First-principles data

r2SCAN+rVV10 run on a-HfO2 surface, F surface density 6.7 nm⁻², etch step *HfF4 + HCl(g) → *HfF4-Cl + H (on 1 O) (HCl splitting its H-Cl bond), at a site where one Hf atom starts bonded to O at 1.96, O at 2.03, O at 2.03, F at 2.16, F at 2.18, F at 2.25, F at 2.43 Å, 1.19 nm² cell (remark: one patch of a glass that a learned potential made; one site of one small amorphous model; the saddle covers only a later part of the step; the saddle may be that of another motion; the surface is metastable, as it has a lower form) finished: Bader charge of the reacting Hf atom at the transition state = 2.78 e, Bader charge of the reacting O atom at the transition state = -1.35 e, Bader charge of the reacting Cl atom at the transition state = -0.69 e, Bader charge of the reacting H atom at the transition state = 0.62 e
r2SCAN+rVV10 run on HfF4 (100) surface, ligand transfer F* + Al(CH3)3 → CH3* + AlF(CH3)2, which hands CH3 to a top Hf atom (originally bonded to 6 F), 1.52 nm² cell finished: Bader charge of the reacting Hf atom at the transition state = 2.81 e, Bader charge of the reacting F atom at the transition state = -0.85 e, Bader charge of the reacting Al atom at the transition state = 2.41 e, Bader charge of the reacting C atom at the transition state = -0.54 e